Relaxed structures from a DFT study of S on O's site near the interface of amorphous HfO2 on monolayer WS2

They can include metastable forms and reference structures, such as a clean host or a free molecule. Learned potentials proposed many of the starting structures, and made any amorphous part.

A periodic cell (H8Hf46O95S33W16, charge +4), relaxed in r2SCAN+rVV10:
198
Lattice="12.6808 0 0 0 10.9819 0 0 0 19.6542" pbc="T T T"
S 1.177 1.335 1.488
S 4.346 1.344 1.476
S 7.515 1.346 1.467
S 10.691 1.353 1.497
S 2.763 4.084 1.504
S 5.928 4.078 1.474
S 9.116 4.072 1.488
S 12.276 4.085 1.481
S 1.192 6.844 1.461
S 4.332 6.84 1.491
S 7.519 6.827 1.465
S 10.693 6.827 1.451
S 2.777 9.593 1.47
S 5.928 9.584 1.492
S 9.103 9.604 1.482
S 12.284 9.593 1.45
W 5.936 0.428 3.045
W 9.092 0.437 3.043
W 12.257 0.415 3.045
W 1.178 3.17 3.04
W 7.517 3.172 3.038
W 5.933 5.916 3.034
W 9.105 5.917 3.027
W 12.29 5.943 3.024
W 1.186 8.673 3.027
W 4.351 8.669 3.049
W 7.511 8.656 3.029
W 10.703 8.66 3.008
W 2.778 0.428 3.051
W 4.359 3.159 3.054
W 10.689 3.171 3.065
W 2.758 5.931 3.051
S 1.153 1.308 4.585
S 4.366 1.331 4.616
S 7.51 1.347 4.613
S 10.66 1.325 4.619
S 2.781 4.093 4.619
S 5.943 4.094 4.605
S 9.093 4.099 4.61
S 12.273 4.136 4.593
S 4.36 6.837 4.606
S 7.521 6.833 4.59
S 10.682 6.841 4.574
S 1.184 6.856 4.602
S 2.767 9.574 4.609
S 5.945 9.574 4.613
S 9.104 9.553 4.558
S 12.273 9.554 4.581
Hf 1.084 3.059 6.692
H 9.059 10.024 6.698
H 11.304 7.363 6.895
O 2.546 1.874 7.127
O 11.974 2.584 7.126
H 9.033 3.416 7.201
O 12.044 10.794 7.323
H 6.327 5.42 7.364
O 12.153 7.46 7.35
O 9.265 10.675 7.382
Hf 10.672 1.182 7.566
O 1.597 4.794 7.574
O 6.748 6.268 7.562
O 3.674 6.574 7.708
O 4.441 9.722 7.76
O 5.287 3.83 7.925
O 1.996 9.83 7.948
O 8.963 2.801 7.953
Hf 3.355 0.446 8.2
O 5.319 1.045 8.176
Hf 0.017 9.294 8.343
Hf 3.64 4.765 8.382
O 11.107 4.923 8.441
O 7.697 8.884 8.538
Hf 0.097 5.872 8.599
Hf 3.288 8.247 8.621
Hf 6.695 2.587 8.694
Hf 6.126 10.117 8.804
O 1.305 7.583 9.053
O 7.582 0.625 9.262
Hf 7.27 6.915 9.298
S 1.211 2.815 9.428
O 10.834 8.82 9.43
O 10.534 0.739 9.474
O 9.212 6.413 9.472
Hf 9.203 10.005 9.467
O 7.524 4.455 9.595
O 5.364 8.051 9.553
O 2.788 3.071 9.659
Hf 9.662 4.386 9.727
O 0.686 4.189 9.986
O 3.023 0.311 10.185
O 0.488 9.91 10.24
O 3.793 5.368 10.293
O 5.995 2.521 10.524
O 12.344 6.495 10.531
O 11.208 3.214 10.718
O 3.094 8.342 10.701
O 5.745 10.594 10.687
O 8.552 8.522 10.911
O 8.611 2.659 10.977
Hf 10.288 7.341 11.012
O 6.504 6.203 11.158
Hf 0.876 8.11 11.187
Hf 1.178 0.574 11.299
Hf 4.653 7.019 11.302
Hf 7.145 1.019 11.431
Hf 10.349 1.571 11.382
O 8.94 10.92 11.353
O 10.307 5.355 11.465
Hf 6.913 4.131 11.63
Hf 3.119 3.945 11.774
Hf 4.066 10.242 11.792
Hf 12.224 4.694 11.882
O 1.588 5.235 12.107
O 11.714 8.324 12.146
O 1.932 2.275 12.22
O 12.096 0.766 12.25
O 2.049 10.24 12.443
O 5.028 4.121 12.475
O 5.169 8.645 12.487
Hf 8.35 9.28 12.825
O 4.559 0.649 13.005
O 6.974 2.365 13.038
O 9.379 7.382 13.048
O 1.579 7.855 13.001
O 8.257 4.649 13.074
O 3.815 6.497 13.101
O 7.106 10.798 13.132
O 9.86 1.69 13.343
O 12.336 3.502 13.488
O 12.2 6.09 13.617
O 10.026 9.828 13.593
O 2.92 3.982 13.847
Hf 1.899 6.071 14.053
Hf 11.23 0.37 14.226
O 6.081 5.965 14.236
Hf 11.122 7.93 14.155
Hf 1.402 2.565 14.284
Hf 8.588 2.994 14.364
Hf 8.113 6.274 14.436
Hf 5.078 7.746 14.361
O 7.234 8.3 14.393
Hf 1.663 9.432 14.421
Hf 5.944 0.867 14.458
Hf 4.785 4.449 14.62
O 12.316 9.586 14.59
O 1.777 0.52 14.711
O 3.605 9.088 14.864
O 4.858 2.445 15.233
Hf 11.615 4.753 15.246
O 10.036 6.114 15.184
O 12.508 1.732 15.449
O 1.013 4.563 15.377
O 1.415 7.532 15.374
O 10.231 3.244 15.545
O 7.8 4.504 15.54
O 3.545 5.887 15.505
O 7.559 1.741 15.562
O 5.764 10.29 15.67
O 10.235 0.531 15.88
O 9.999 8.681 15.908
O 2.31 2.563 16.198
O 12.035 6.603 16.341
O 5.306 7.803 16.378
O 7.915 6.917 16.497
Hf 7.137 8.881 16.619
O 5.336 4.491 16.682
O 1.684 9.647 16.662
Hf 1.316 0.691 16.801
Hf 3.955 9.496 16.884
Hf 11.265 2.084 17.134
Hf 4.285 2.405 17.195
O 11.879 4.111 17.223
Hf 10.22 7.082 17.151
O 8.14 10.506 17.18
Hf 0.87 7.729 17.273
O 3.38 0.501 17.376
Hf 1.282 3.977 17.369
Hf 7.263 5.068 17.388
Hf 10.3 10.16 17.417
O 12.113 0.1 17.493
Hf 3.856 5.993 17.509
Hf 7.788 1.529 17.55
O 3.121 7.911 17.837
O 1.667 5.93 17.875
O 5.855 1.527 18.007
O 11.658 8.411 17.99
O 0.578 2.209 18.087
O 3.3 3.996 18.101
O 7.879 3.417 18.165
O 5.717 9.433 18.156
O 9.781 1.246 18.258
O 9.216 5.639 18.273
O 8.997 8.483 18.269
O 5.731 6.123 18.544
H 5.901 10.306 18.541
H 9.593 4.85 18.68
H 5.904 6.945 19.019
H 8.863 8.312 19.207

A periodic cell (H8Hf46O95S33W16, charge +4), relaxed in r2SCAN+rVV10:
198
Lattice="12.6808 0 0 0 10.9819 0 0 0 19.6542" pbc="T T T"
S 10.787 6.886 1.434
S 12.383 9.656 1.436
S 1.277 1.4 1.483
S 4.441 1.409 1.472
S 7.606 1.408 1.457
S 10.789 1.414 1.481
S 6.021 4.141 1.469
S 9.209 4.129 1.475
S 12.375 4.145 1.471
S 2.861 4.15 1.501
S 1.289 6.907 1.452
S 4.426 6.908 1.49
S 7.607 6.888 1.453
S 2.876 9.658 1.464
S 6.024 9.651 1.486
S 9.2 9.668 1.463
W 2.876 0.491 3.046
W 6.031 0.492 3.04
W 9.189 0.499 3.027
W 12.352 0.477 3.035
W 1.275 3.235 3.036
W 4.455 3.222 3.05
W 7.612 3.234 3.028
W 2.853 5.997 3.048
W 6.027 5.979 3.029
W 9.197 5.977 3.011
W 12.383 6.005 3.011
W 1.282 8.736 3.016
W 4.447 8.735 3.045
W 7.609 8.72 3.017
W 10.799 8.722 2.989
W 10.783 3.229 3.051
S 9.205 9.617 4.545
S 1.251 1.368 4.58
S 4.462 1.395 4.614
S 7.609 1.409 4.603
S 10.752 1.385 4.607
S 2.881 4.159 4.614
S 6.042 4.157 4.599
S 9.19 4.161 4.597
S 12.361 4.199 4.581
S 1.273 6.922 4.594
S 4.457 6.903 4.601
S 7.619 6.896 4.58
S 10.772 6.903 4.554
S 2.86 9.637 4.603
S 6.045 9.638 4.607
S 12.367 9.614 4.567
Hf 1.152 3.109 6.665
H 9.115 10.114 6.683
H 11.222 7.385 6.926
O 12.066 2.572 7.097
O 2.664 1.991 7.182
H 9.073 3.408 7.226
O 12.013 10.739 7.318
H 6.377 5.401 7.366
O 12.085 7.462 7.358
O 9.264 10.752 7.394
O 1.61 4.916 7.477
Hf 10.744 1.201 7.617
O 6.752 6.269 7.567
O 3.769 6.627 7.653
O 4.4 9.73 7.77
O 5.268 3.824 7.905
O 8.998 2.797 7.98
O 1.955 9.828 7.975
Hf 3.296 0.433 8.226
O 5.271 1.037 8.215
Hf 3.64 4.839 8.255
O 11.058 4.896 8.42
Hf 12.655 9.264 8.375
O 7.661 8.904 8.521
Hf 0.048 5.854 8.566
Hf 3.258 8.253 8.623
Hf 6.668 2.574 8.702
Hf 6.088 10.13 8.82
O 1.291 7.539 9.008
O 7.555 0.632 9.264
S 1.417 2.992 9.272
Hf 7.244 6.95 9.298
O 10.787 8.819 9.432
O 10.52 0.718 9.506
O 9.17 6.392 9.474
Hf 9.168 10.024 9.458
O 0.716 1.653 9.613
O 7.497 4.403 9.596
O 5.318 8.044 9.56
Hf 9.628 4.366 9.727
O 0.685 4.223 9.95
O 3.083 0.281 10.224
O 3.688 5.234 10.214
O 0.477 9.804 10.292
O 5.963 2.496 10.533
O 12.288 6.479 10.492
O 11.171 3.218 10.73
O 3.047 8.263 10.694
O 5.778 10.547 10.724
O 8.499 8.507 10.896
O 8.588 2.635 11.003
Hf 10.245 7.335 11.005
O 6.447 6.164 11.12
Hf 0.86 8.014 11.194
Hf 1.133 0.495 11.318
Hf 4.596 6.96 11.287
Hf 10.339 1.562 11.397
O 8.916 10.904 11.359
Hf 7.131 1.01 11.451
O 10.274 5.355 11.472
Hf 6.871 4.109 11.628
Hf 3.035 3.93 11.805
Hf 4.066 10.216 11.812
Hf 12.18 4.681 11.869
O 1.534 5.257 12.104
O 1.898 2.26 12.182
O 11.684 8.271 12.152
O 12.072 0.733 12.294
O 4.967 4.1 12.454
O 5.139 8.566 12.468
O 2.09 10.178 12.471
Hf 8.304 9.257 12.818
O 4.557 0.628 13.013
O 9.33 7.364 13.042
O 1.536 7.823 13.024
O 6.931 2.36 13.053
O 8.222 4.634 13.069
O 3.763 6.442 13.08
O 7.098 10.792 13.164
O 9.826 1.663 13.356
O 12.303 3.487 13.478
O 12.168 6.067 13.634
O 9.986 9.794 13.59
O 2.861 3.966 13.842
Hf 1.842 6.05 14.071
Hf 11.081 7.907 14.149
Hf 11.182 0.329 14.241
O 6.047 5.925 14.214
Hf 1.347 2.53 14.28
Hf 8.556 2.979 14.363
Hf 8.078 6.255 14.434
Hf 5.028 7.693 14.356
O 7.183 8.274 14.388
Hf 1.635 9.406 14.42
Hf 5.921 0.849 14.478
Hf 4.747 4.423 14.609
O 12.281 9.554 14.595
O 1.733 0.499 14.704
O 3.579 9.058 14.864
O 4.815 2.426 15.228
O 10.005 6.105 15.181
Hf 11.576 4.734 15.256
O 12.465 1.711 15.45
O 0.972 4.536 15.384
O 1.383 7.509 15.392
O 7.775 4.488 15.54
O 3.52 5.878 15.488
O 7.529 1.731 15.573
O 10.196 3.227 15.55
O 5.726 10.278 15.694
O 10.19 0.512 15.896
O 9.959 8.668 15.916
O 2.266 2.539 16.188
O 12.002 6.571 16.366
O 5.272 7.774 16.371
O 7.878 6.897 16.494
Hf 7.102 8.858 16.617
O 5.304 4.476 16.667
O 1.656 9.626 16.667
Hf 1.28 0.667 16.8
Hf 3.925 9.473 16.883
Hf 11.228 2.06 17.141
Hf 4.248 2.381 17.191
O 11.844 4.083 17.232
Hf 10.186 7.068 17.154
O 8.099 10.484 17.195
Hf 0.837 7.708 17.286
O 3.346 0.481 17.374
Hf 1.246 3.951 17.373
Hf 7.232 5.047 17.386
Hf 10.26 10.14 17.436
O 12.078 0.077 17.491
Hf 3.826 5.973 17.501
Hf 7.758 1.509 17.561
O 3.091 7.886 17.838
O 1.639 5.905 17.874
O 5.823 1.521 18.006
O 11.622 8.397 17.996
O 0.547 2.181 18.09
O 3.269 3.973 18.09
O 7.857 3.4 18.165
O 5.683 9.379 18.165
O 9.75 1.222 18.274
O 9.182 5.624 18.271
O 8.957 8.46 18.279
O 5.697 6.099 18.54
H 5.878 10.236 18.576
H 9.56 4.836 18.678
H 5.866 6.929 19.003
H 8.81 8.26 19.209

A periodic cell (H8Hf46O95S33W16, charge +3, net moment 1 μB), relaxed in r2SCAN+rVV10:
198
Lattice="12.6808 0 0 0 10.9819 0 0 0 19.6542" pbc="T T T"
S 12.265 4.104 1.433
S 1.157 1.329 1.496
S 4.33 1.341 1.476
S 7.5 1.337 1.471
S 10.672 1.353 1.503
S 2.734 4.064 1.514
S 5.919 4.077 1.457
S 9.112 4.054 1.501
S 1.175 6.84 1.459
S 4.314 6.831 1.49
S 7.507 6.823 1.466
S 10.678 6.824 1.456
S 2.759 9.593 1.471
S 5.912 9.578 1.491
S 9.093 9.603 1.485
S 12.268 9.597 1.455
W 5.916 0.421 3.044
W 9.069 0.433 3.05
W 1.097 3.186 3.038
W 4.372 3.16 3.05
W 7.48 3.166 3.038
W 2.736 5.923 3.049
W 5.917 5.903 3.031
W 9.09 5.91 3.028
W 12.277 5.926 3.025
W 1.171 8.67 3.027
W 4.33 8.664 3.046
W 7.499 8.654 3.029
W 10.691 8.658 3.011
W 2.768 0.425 3.052
W 12.23 0.415 3.054
W 10.737 3.182 3.061
S 1.142 1.308 4.588
S 4.354 1.33 4.614
S 7.489 1.341 4.614
S 10.638 1.327 4.638
S 2.748 4.079 4.615
S 5.933 4.099 4.622
S 9.091 4.082 4.598
S 1.172 6.848 4.602
S 4.342 6.829 4.598
S 7.506 6.827 4.585
S 10.668 6.836 4.573
S 9.091 9.549 4.562
S 2.752 9.572 4.606
S 5.927 9.567 4.611
S 12.258 9.552 4.586
S 12.269 4.167 4.65
Hf 1.096 3.075 6.657
H 9.064 10.034 6.676
H 11.368 7.358 6.817
O 2.562 1.9 7.139
O 11.997 2.591 7.146
H 9.022 3.417 7.179
H 6.333 5.436 7.325
O 12.175 7.461 7.344
O 12.06 10.806 7.335
O 9.277 10.667 7.378
Hf 10.682 1.193 7.529
O 1.613 4.793 7.595
O 6.743 6.277 7.566
O 3.687 6.575 7.715
O 4.448 9.721 7.753
O 8.962 2.815 7.945
O 5.292 3.827 7.928
O 2.003 9.829 7.943
Hf 3.359 0.45 8.18
O 5.324 1.046 8.171
Hf 0.026 9.295 8.331
Hf 3.643 4.763 8.378
O 11.113 4.927 8.441
O 7.7 8.886 8.534
Hf 0.108 5.87 8.589
Hf 3.296 8.249 8.615
Hf 6.701 2.591 8.681
Hf 6.131 10.121 8.794
O 1.315 7.582 9.056
O 7.586 0.628 9.253
Hf 7.273 6.92 9.294
S 1.218 2.815 9.434
O 10.842 8.825 9.425
Hf 9.212 10.013 9.447
O 10.524 0.753 9.451
O 9.216 6.416 9.463
O 7.527 4.462 9.593
O 5.369 8.056 9.553
O 2.794 3.08 9.675
Hf 9.666 4.389 9.715
O 0.686 4.19 9.994
O 3.029 0.315 10.172
O 0.497 9.912 10.233
O 3.798 5.375 10.293
O 6.002 2.524 10.517
O 12.35 6.499 10.525
O 11.207 3.221 10.715
O 3.101 8.349 10.698
O 5.751 10.597 10.679
O 8.558 8.524 10.903
O 8.614 2.661 10.966
Hf 10.294 7.347 10.999
O 6.509 6.208 11.158
Hf 0.882 8.113 11.178
Hf 1.186 0.582 11.286
Hf 4.658 7.023 11.297
O 8.944 10.922 11.341
Hf 7.152 1.022 11.42
Hf 10.353 1.571 11.361
O 10.311 5.361 11.458
Hf 6.917 4.133 11.622
Hf 3.122 3.953 11.769
Hf 4.071 10.247 11.779
Hf 12.227 4.7 11.873
O 1.593 5.243 12.106
O 11.72 8.327 12.137
O 12.101 0.772 12.232
O 1.943 2.275 12.224
O 2.057 10.249 12.436
O 5.033 4.124 12.469
O 5.173 8.652 12.482
Hf 8.354 9.284 12.814
O 4.566 0.65 12.996
O 6.98 2.368 13.029
O 9.385 7.386 13.04
O 1.587 7.862 12.995
O 8.263 4.652 13.065
O 3.822 6.502 13.098
O 7.113 10.803 13.124
O 9.864 1.695 13.326
O 12.344 3.509 13.481
O 12.207 6.098 13.617
O 10.031 9.834 13.58
O 2.923 3.991 13.845
Hf 1.902 6.077 14.051
Hf 11.126 7.938 14.144
Hf 11.234 0.379 14.211
O 6.088 5.972 14.228
Hf 1.409 2.571 14.279
Hf 8.593 2.996 14.355
Hf 8.121 6.278 14.429
Hf 5.086 7.753 14.356
O 7.242 8.302 14.385
Hf 1.667 9.438 14.414
Hf 5.949 0.87 14.451
Hf 4.789 4.458 14.615
O 12.32 9.597 14.572
O 1.787 0.525 14.705
O 3.606 9.084 14.86
O 4.861 2.449 15.222
Hf 11.622 4.757 15.245
O 10.047 6.121 15.177
O 12.513 1.734 15.435
O 1.019 4.568 15.376
O 1.403 7.538 15.369
O 10.238 3.247 15.531
O 7.808 4.508 15.529
O 3.549 5.897 15.502
O 7.563 1.744 15.554
O 5.766 10.287 15.654
O 10.241 0.533 15.864
O 10.017 8.68 15.894
O 2.313 2.567 16.192
O 12.043 6.585 16.364
O 5.311 7.807 16.372
O 7.924 6.919 16.488
Hf 7.139 8.879 16.621
O 5.345 4.496 16.668
O 1.687 9.65 16.654
Hf 1.322 0.694 16.793
Hf 3.959 9.499 16.878
Hf 11.271 2.083 17.125
Hf 4.29 2.41 17.186
O 11.885 4.103 17.214
Hf 10.227 7.086 17.151
O 8.146 10.508 17.15
Hf 0.876 7.73 17.274
O 3.386 0.504 17.362
Hf 1.287 3.978 17.372
Hf 7.275 5.068 17.383
Hf 10.306 10.164 17.407
O 12.118 0.101 17.474
Hf 7.793 1.525 17.545
Hf 3.862 5.996 17.51
O 3.123 7.915 17.825
O 1.679 5.932 17.864
O 5.859 1.53 17.99
O 11.662 8.421 17.977
O 0.582 2.205 18.074
O 7.895 3.413 18.14
O 3.309 4 18.088
O 5.719 9.443 18.144
O 9.787 1.238 18.24
O 9.217 5.643 18.264
O 8.999 8.493 18.256
O 5.74 6.107 18.529
H 5.897 10.304 18.555
H 9.586 4.886 18.736
H 5.918 6.852 19.116
H 8.875 8.359 19.203

A periodic cell (H8Hf46O95S33W16), relaxed in r2SCAN+rVV10:
198
Lattice="12.6808 0 0 0 10.9819 0 0 0 19.6542" pbc="T T T"
S 10.966 6.918 1.439
S 12.576 9.685 1.432
S 1.468 1.449 1.482
S 7.769 1.45 1.472
S 4.615 1.457 1.508
S 10.971 1.452 1.474
S 3.046 4.194 1.525
S 6.193 4.193 1.499
S 9.383 4.172 1.48
S 12.566 4.179 1.471
S 1.475 6.931 1.472
S 7.774 6.931 1.476
S 4.609 6.958 1.533
S 3.064 9.697 1.487
S 6.201 9.696 1.516
S 9.383 9.701 1.464
W 9.371 0.539 3.022
W 12.552 0.517 3.023
W 7.791 3.278 3.041
W 10.974 3.276 3.046
W 9.376 6.019 3.019
W 12.557 6.022 3.019
W 1.465 8.766 3.021
W 7.795 8.765 3.037
W 10.987 8.76 2.989
W 3.035 0.534 3.066
W 6.204 0.539 3.068
W 1.454 3.272 3.064
W 4.627 3.278 3.081
W 3.038 6.026 3.078
W 6.207 6.025 3.064
W 4.626 8.779 3.081
S 9.407 9.664 4.55
S 1.42 1.426 4.602
S 4.618 1.444 4.642
S 10.947 1.426 4.589
S 7.8 1.453 4.611
S 3.04 4.193 4.646
S 6.225 4.197 4.627
S 9.384 4.197 4.601
S 12.545 4.214 4.601
S 1.44 6.947 4.61
S 4.631 6.942 4.641
S 7.81 6.941 4.604
S 10.959 6.939 4.558
S 3.022 9.68 4.625
S 6.23 9.685 4.635
S 12.56 9.659 4.559
H 9.165 10.22 6.689
H 11.249 7.58 6.965
O 12.059 2.626 7.061
O 2.476 2.013 7.199
H 9.016 3.377 7.177
O 11.723 10.444 7.15
H 6.291 5.426 7.431
O 12.102 7.573 7.415
O 9.133 10.896 7.378
O 1.577 4.872 7.548
Hf 10.87 1.138 7.625
O 6.688 6.301 7.574
O 3.649 6.634 7.639
O 5.306 3.871 7.809
O 4.281 9.787 7.836
O 8.919 2.838 7.98
O 1.899 9.754 7.983
Hf 1.009 2.999 8.096
Hf 3.111 0.52 8.325
O 5.131 1.089 8.267
Hf 3.599 4.753 8.282
O 10.962 4.967 8.318
O 7.539 8.966 8.463
Hf 12.649 9.331 8.501
Hf 0.027 5.859 8.553
Hf 6.585 2.59 8.686
Hf 3.227 8.209 8.668
Hf 5.963 10.192 8.837
O 1.273 7.496 9.087
S 0.353 0.973 9.207
O 7.437 0.671 9.274
Hf 7.172 7.046 9.287
O 9.081 6.42 9.429
Hf 9.051 10.066 9.418
O 10.276 0.746 9.493
O 2.885 3.191 9.537
O 10.676 8.876 9.491
O 7.43 4.388 9.596
Hf 9.558 4.387 9.596
O 5.268 8.075 9.606
O 0.518 4.252 9.827
O 3.674 5.531 10.167
O 3.019 0.2 10.339
O 12.114 6.514 10.431
O 5.894 2.53 10.538
O 0.481 9.588 10.524
O 11.038 3.17 10.596
O 3.036 8.255 10.805
O 5.729 10.557 10.765
O 8.367 8.509 10.861
Hf 10.153 7.343 10.969
O 8.484 2.62 11.072
O 6.47 6.209 11.125
Hf 0.866 7.798 11.227
Hf 4.588 6.932 11.349
Hf 1.116 0.425 11.441
Hf 10.24 1.55 11.372
Hf 2.873 3.967 11.426
O 10.207 5.321 11.398
O 8.797 10.896 11.359
Hf 7.033 1.051 11.467
Hf 6.796 4.145 11.586
Hf 12.137 4.629 11.597
Hf 4.016 10.155 11.837
O 1.461 5.436 11.94
O 1.74 2.274 12.125
O 11.595 8.178 12.177
O 11.976 0.717 12.313
O 4.809 4.253 12.278
O 5.201 8.585 12.52
O 2.121 10.189 12.616
Hf 8.195 9.27 12.782
O 4.522 0.602 13.03
O 9.211 7.368 13.012
O 6.781 2.427 13.078
O 8.15 4.657 13.063
O 1.467 7.862 13.098
O 3.709 6.541 13.18
O 7.079 10.854 13.22
O 9.739 1.659 13.357
O 12.261 3.575 13.368
O 9.894 9.791 13.556
O 2.712 4.021 13.685
O 12.169 6.137 13.718
Hf 1.729 6.043 14.027
Hf 10.999 7.904 14.093
Hf 11.097 0.317 14.222
Hf 1.256 2.593 14.188
O 5.968 5.933 14.215
Hf 8.476 2.997 14.317
Hf 8.002 6.265 14.42
Hf 4.985 7.741 14.379
O 7.137 8.295 14.431
Hf 5.839 0.866 14.484
Hf 4.58 4.449 14.457
Hf 1.56 9.4 14.473
O 12.191 9.541 14.61
O 1.625 0.515 14.707
O 3.515 9.067 14.918
O 4.71 2.479 15.143
Hf 11.51 4.762 15.21
O 9.948 6.159 15.159
O 12.369 1.759 15.391
O 0.886 4.529 15.363
O 1.337 7.487 15.447
O 10.124 3.261 15.501
O 7.756 4.509 15.538
O 3.38 5.787 15.506
O 7.459 1.768 15.569
O 5.666 10.274 15.709
O 10.094 0.529 15.882
O 9.835 8.707 15.937
O 2.203 2.571 16.144
O 5.213 7.765 16.405
O 11.928 6.535 16.454
O 7.805 6.899 16.503
O 5.237 4.471 16.62
Hf 7.053 8.865 16.625
O 1.586 9.645 16.704
Hf 1.223 0.701 16.759
Hf 3.864 9.485 16.912
Hf 11.158 2.079 17.088
Hf 4.182 2.445 17.119
Hf 10.106 7.096 17.144
O 11.771 4.076 17.203
O 8.018 10.508 17.237
O 3.29 0.511 17.332
Hf 1.17 3.962 17.339
Hf 0.769 7.701 17.304
O 12.008 0.105 17.44
Hf 7.148 5.046 17.357
Hf 10.19 10.163 17.431
Hf 7.694 1.539 17.54
Hf 3.756 5.961 17.475
O 5.748 1.563 17.944
O 1.573 5.899 17.895
O 3.027 7.883 17.85
O 11.533 8.446 17.983
O 0.489 2.193 18.057
O 3.198 3.976 18.08
O 7.786 3.421 18.177
O 5.621 9.383 18.19
O 9.691 1.262 18.256
O 9.115 5.639 18.258
O 8.867 8.471 18.297
O 5.622 6.064 18.54
H 5.831 10.231 18.608
H 9.493 4.854 18.672
H 5.776 6.885 19.023
H 8.711 8.255 19.223

A periodic cell (H8Hf46O95S33W16, charge +4), relaxed in r2SCAN+rVV10:
198
Lattice="12.6808 0 0 0 10.9819 0 0 0 19.6542" pbc="T T T"
S 4.411 1.391 1.44
S 7.575 1.391 1.439
S 5.988 4.13 1.44
S 9.166 4.119 1.448
S 12.335 4.13 1.439
S 1.248 6.897 1.417
S 7.571 6.88 1.436
S 10.745 6.878 1.41
S 2.842 9.639 1.431
S 12.34 9.642 1.41
S 1.24 1.381 1.453
S 10.748 1.395 1.458
S 2.821 4.135 1.468
S 4.395 6.894 1.46
S 5.993 9.636 1.468
S 9.159 9.658 1.452
W 2.846 0.472 3.01
W 5.995 0.478 3.019
W 9.154 0.488 3.016
W 12.314 0.461 3.007
W 1.237 3.217 3.005
W 4.421 3.207 3.015
W 7.574 3.22 3.005
W 10.74 3.214 3.018
W 2.814 5.988 3.01
W 5.99 5.965 3.005
W 9.16 5.964 2.989
W 12.345 5.995 2.977
W 1.244 8.723 2.985
W 4.411 8.719 3.019
W 7.573 8.707 3.005
W 10.76 8.711 2.971
S 1.226 1.334 4.542
S 12.307 4.189 4.538
S 10.738 6.888 4.53
S 9.171 9.605 4.536
S 12.333 9.601 4.542
S 4.422 1.383 4.585
S 7.571 1.399 4.584
S 10.727 1.381 4.589
S 6.001 4.142 4.573
S 9.151 4.146 4.572
S 2.853 4.157 4.568
S 1.235 6.908 4.561
S 4.415 6.887 4.576
S 7.581 6.878 4.562
S 2.823 9.62 4.572
S 6.003 9.625 4.588
Hf 1.151 3.126 6.495
H 9.11 10.152 6.687
H 11.207 7.41 6.893
O 2.653 2.136 7.2
O 12.163 2.566 7.181
H 9.078 3.437 7.225
O 12.068 7.489 7.326
O 11.978 10.754 7.274
O 1.502 4.848 7.435
H 6.321 5.431 7.416
O 9.25 10.794 7.395
Hf 10.746 1.241 7.611
O 6.726 6.295 7.582
O 3.633 6.591 7.718
O 4.344 9.795 7.789
O 5.256 3.845 7.919
O 9.021 2.812 7.969
O 1.913 9.894 7.965
Hf 3.214 0.508 8.261
O 5.208 1.083 8.275
Hf 3.574 4.756 8.28
O 11.044 4.926 8.414
Hf 12.623 9.294 8.361
Hf 0.037 5.872 8.537
O 7.627 8.952 8.531
Hf 3.223 8.282 8.614
Hf 6.649 2.597 8.726
Hf 6.036 10.169 8.845
O 1.24 7.601 8.993
O 7.535 0.664 9.266
Hf 7.234 6.995 9.301
O 10.774 8.839 9.422
O 10.551 0.742 9.495
O 9.152 6.404 9.479
O 5.292 8.073 9.55
Hf 9.154 10.052 9.451
O 1.267 1.832 9.556
O 7.508 4.392 9.595
Hf 9.635 4.378 9.728
S 1.881 3.262 9.754
O 0.709 4.285 9.897
O 3.149 0.207 10.259
O 3.736 5.196 10.26
O 0.465 9.876 10.271
O 12.307 6.498 10.503
O 5.97 2.518 10.57
O 11.224 3.225 10.721
O 3.021 8.242 10.684
O 5.803 10.547 10.769
O 8.505 8.523 10.893
O 8.62 2.66 11.014
Hf 10.25 7.341 10.997
O 6.448 6.173 11.109
Hf 0.848 8.076 11.184
Hf 1.186 0.537 11.305
Hf 4.577 6.947 11.255
Hf 10.367 1.581 11.396
O 8.935 10.926 11.35
Hf 7.15 1.022 11.465
O 10.286 5.36 11.461
Hf 6.914 4.125 11.645
Hf 3.137 3.899 11.938
Hf 12.206 4.691 11.88
Hf 4.087 10.204 11.859
O 11.679 8.298 12.147
O 1.559 5.156 12.158
O 12.109 0.758 12.272
O 1.99 2.177 12.341
O 5.133 8.536 12.476
O 2.07 10.178 12.462
O 5.066 4.073 12.556
Hf 8.316 9.26 12.819
O 4.572 0.632 13.045
O 9.342 7.367 13.04
O 1.545 7.805 13.008
O 6.982 2.351 13.07
O 8.257 4.642 13.089
O 3.771 6.393 13.053
O 7.116 10.792 13.172
O 9.858 1.674 13.357
O 12.318 3.489 13.496
O 12.18 6.074 13.634
O 9.997 9.806 13.59
O 2.918 3.95 13.96
Hf 1.868 6.04 14.076
Hf 11.092 7.912 14.143
Hf 11.206 0.337 14.232
O 6.076 5.931 14.235
Hf 1.371 2.518 14.323
Hf 8.583 2.981 14.38
Hf 8.098 6.265 14.446
Hf 5.023 7.662 14.357
O 7.199 8.28 14.392
Hf 1.644 9.398 14.423
Hf 5.95 0.854 14.494
O 12.295 9.553 14.59
Hf 4.807 4.413 14.675
O 1.753 0.475 14.75
O 3.596 9.062 14.856
O 10.025 6.103 15.186
O 4.851 2.412 15.286
Hf 11.601 4.733 15.258
O 0.994 4.543 15.408
O 1.4 7.505 15.391
O 12.481 1.698 15.467
O 3.578 5.928 15.491
O 7.559 1.734 15.594
O 10.218 3.228 15.566
O 7.776 4.487 15.553
O 5.741 10.297 15.715
O 10.218 0.504 15.893
O 9.981 8.664 15.913
O 2.279 2.518 16.234
O 12.025 6.562 16.374
O 5.297 7.791 16.368
O 7.9 6.9 16.502
Hf 7.119 8.863 16.606
O 5.327 4.482 16.716
O 1.672 9.61 16.68
Hf 1.292 0.649 16.829
Hf 3.946 9.469 16.884
Hf 11.246 2.058 17.148
Hf 4.258 2.356 17.233
O 11.859 4.081 17.243
Hf 10.21 7.066 17.154
O 8.118 10.485 17.199
Hf 0.855 7.701 17.289
O 3.359 0.464 17.416
Hf 1.259 3.946 17.394
Hf 7.256 5.056 17.403
Hf 10.275 10.137 17.43
O 12.091 0.071 17.515
Hf 3.846 5.975 17.517
Hf 7.773 1.509 17.58
O 3.119 7.885 17.85
O 1.663 5.903 17.887
O 5.841 1.51 18.048
O 11.645 8.391 17.998
O 0.549 2.179 18.113
O 3.287 3.971 18.107
O 7.868 3.403 18.183
O 5.705 9.376 18.168
O 9.763 1.223 18.276
O 9.213 5.62 18.274
O 8.985 8.459 18.279
O 5.724 6.138 18.544
H 5.899 10.238 18.569
H 9.598 4.825 18.66
H 5.887 6.999 18.952
H 8.838 8.263 19.209
